Calculated properties

formula; symmetry; system; theory; surface energy [J/m2]
AgHg2AlTe4; I-42m; (102) surface; r2SCAN+rVV10; 0.36